Si dangling bond (backed by two O and one Si) with added F near the interface of SiO2 on Si(110), in the amorphous SiO2, 1.4 Å away from interface 1 by HSE06 hybrid DFT (remark: one site in one model) -> net spin magnetic moment in charge state 0 0.00 μB, shortest bond length of the F atom, to Si, charge state 0 1.588 Å, IAO charge of the F atom, charge state 0 -0.54 e
near-interface oxygen vacancy in a-HfO2/a-InGaZn4O7, interface 1, depth 6.7 Å into a-InGaZn4O7, CN(Ga) = 2, CN(Zn) = 1 by HSE06 hybrid DFT (remark: one site in one model) -> net spin magnetic moment in charge state +2 0.00 μB, minimum gallium–gallium separation across the vacancy in the +2 charge state 3.29 Å
V_O with 2 N substituting for 2 adjacent O, near the amorphous Al2O3/amorphous InGaZnO4 interface, in the amorphous Al2O3, 0.4 Å away from interface 2 by HSE06 hybrid DFT (remark: one site in one model; the defect moves or rebonds away from this site) -> net spin magnetic moment in charge state 0 0.00 μB
near-interface oxygen vacancy in a-SiO2/a-InGaZnO4, a-InGaZnO4 side, 2.2 Å from interface 1, local coordination 1 Ga + 1 In + 1 Zn by HSE06 hybrid DFT (remark: one site in one model) -> net spin magnetic moment in charge state +2 0.00 μB, shortest Zn-In distance across the vacancy in charge state +2 3.42 Å
Si dangling bond (backed by two Ge and one O) with added Br near the interface of HfO2/SiO2 on Si0.75Ge0.25(001) strained to Si, 0.4 Å inside Si0.75Ge0.25 from its lower (001) interface with SiO2 (interface 4) by HSE06 hybrid DFT (remark: one site in one model) -> net spin magnetic moment in charge state 0 0.00 μB, shortest bond length of the Br atom, to Si, charge state 0 2.227 Å, IAO charge of the Br atom, charge state 0 -0.21 e
interstitial H near the interface of amorphous Al2O3 on amorphous InGa3Zn2O8, 3.0 Å into the amorphous InGa3Zn2O8 from interface 2, bonded to 1 O at charge +1, bonded to 1 Ga + 1 In at charge -1 by HSE06 hybrid DFT (remark: one site in one model) -> net spin magnetic moment in charge state -1 0.00 μB, shortest bond length of the H atom, to Ga, charge state -1 1.536 Å, IAO charge of the H atom, charge state -1 -0.19 e
iron interstitial embedded in the layer of an unsupported 2H-MoS2 monolayer by HSE06 hybrid DFT (remark: the same atoms are lower as another defect; such sites, shapes and spins missed their lab check) -> net spin magnetic moment (q = +2) 2 μB, shortest Fe–Mo bond length, charge state +2 2.23 Å, Bader partial charge on the Fe atom, cell charge +2 0.60 e, net spin magnetic moment (q = +1) 3 μB, shortest Fe–Mo bond length, charge state +1 2.21 Å, Bader partial charge on the Fe atom, cell charge +1 0.60 e
Si dangling bond back-bonded to two Si atoms and one O atom near the interface of the HfO2/nitrided SiO2/Si(001) stack, top interface SiO2/Si(001), no. 1, 0.4 Å on the Si side by HSE06 hybrid DFT (remark: one site in one model) -> net spin magnetic moment in charge state +1 0.00 μB, shortest bond length of the Si atom, to O, charge state +1 1.614 Å, IAO charge of the Si atom, charge state +1 0.85 e
atomic sulfur (one atom) on a freestanding monolayer h-BN nanosheet with a single N-site vacancy, the relaxed defect's two sides differ, and one is called the upper, where it lands from above by rev-vdW-DF2 on r2SCAN+rVV10 geometries -> net spin magnetisation 1 μB
a Se vacancy near the interface of amorphous HfO2 on monolayer WSe2, 1.6 Å into the monolayer WSe2 from interface 2, at a site bonded to 3 W by HSE06+D3(BJ) (remark: one site in one model) -> net spin magnetic moment in charge state -2 0.00 μB, minimum tungsten–tungsten separation across the vacancy in the -2 charge state 2.81 Å
dangling bond of N3≡Ga• type near the GaN(0001)/HfO2 interface, 0.7 Å from the HfO2/Ga-face GaN(0001) interface (interface 1), on the GaN side by HSE06 hybrid DFT (remark: one site in one model) -> net spin magnetic moment in charge state +1 0.00 μB, shortest bond length of the Ga atom, to N, charge state +1 1.873 Å, IAO charge of the Ga atom, charge state +1 0.96 e
interstitial vanadium inside the layer in free-standing monolayer 2H-WSe2 by HSE06 hybrid DFT (remark: the same atoms are lower as another defect; such sites, shapes and spins missed their lab check) -> net spin magnetic moment (q = -1) 0.0 μB, shortest V–Se bond length, charge state -1 2.43 Å, Bader partial charge on the V atom, cell charge -1 1.06 e